DFT results

We ran HSE06 on OsB4 in P42/nmc, No. 137 (temperature: 300) and found that its largest principal value of the lattice thermal conductivity tensor at 300 K (HSE06, phonon BTE) is 89.55 W/m·K, its isotropic average of κ_l at 300 K in the absence of isotopic disorder (HSE06 Boltzmann transport calculation) is 94.29 W/m·K, its 4ph share of the total scattering rate of heat-carrying phonons at 300 K (HSE06 phonon BTE) is 0.7 %, its MFP below which phonons contribute 50% of κ_lat at 300 K (HSE06, BTE) is 307.2 nm, its lattice thermal conductivity κ_a at 300 K (Boltzmann transport, HSE06 hybrid functional) is 89.55 W/m·K and its lattice thermal conductivity κ_b at 300 K from HSE06 BTE calculations is 89.55 W/m·K. We ran r²SCAN on W2CuGaAl4 in Pmm2 and found that its incompressibility is 168 GPa. When NiB4O7 in P6522, No. 179 is calculated with r2SCAN+U, the enthalpy of formation is -2.42 eV per atom. We ran r²SCAN on ScTiWC3 in P3m1, No. 156 and found that its incompressibility is 264 GPa. When Ba6V4SeS15 in R3m, No. 160 is calculated with r²SCAN, the enthalpy of formation is -1.69 eV per atom. When LiSiC in P63/mmc, No. 194 is calculated with HSE06, the mean atomic volume is 12.3 Å³/atom. We ran r2SCAN+rVV10 on AsPO4 in R3, No. 146 and found that its enthalpy of formation is -1.85 eV per atom. When CuGe2BP4 in I-42m, No. 121 is calculated with HSE06+D3, the calculated direct band gap is 1.32 eV and the theoretical density is 4.36 g/cm3. When NaCaCu2H6 in P4/mmm, No. 123 is calculated with r²SCAN, the shear elastic modulus is 46 GPa and the Young's modulus (Y) is 115 GPa. We ran HSE06 on IrPTe in Pca21, No. 29 and found that its calculated direct band gap is 2.13 eV, its theoretical density is 10.59 g/cm3 and its signed distance to the hull of all other phases (positive above) is -23 meV/atom. We ran r2SCAN+rVV10 on a (112)-oriented Cu2VTe2 surface in I-42d, No. 122 (remark: may be polar) and found that its surface energy is 0.63 J/m². When Lu4Cu3ZnSn4 in P-43m, No. 215 is calculated with r²SCAN, the line resistivity at 8 nm linewidth and 300 K (square cross-section, r2SCAN) is 38.8 μΩ·cm.